We ran r2SCAN+SOC on the Ce₂Ru₂Al (010) surface [Cmce] (9.9 Å slab) (remark: doubtful: it includes the strain energy of another functional's geometry) and found that its surface energy σ is 1.3 J/m2. We ran MACE-MPA-0 (machine-learned potential) on TiPd₄Al₃ [R3̄m] and found that its lowest zone-center optical phonon frequency (negative if imaginary) is 67.88 1/cm.